r²SCAN gives HfCuF6 (space group P-3) (remark: doubtful: it includes the strain energy of another functional's geometry) an energy per atom referenced to the R-3 atomic arrangement of 137.8 meV per atom. PBEsol predicts that HfCdF6 (space group P3, #143) has an energy per atom referenced to the R-3 atomic arrangement of 75.50 meV per atom and a harmonic average of the effective mass of holes over crystal directions of 2.708 m_0.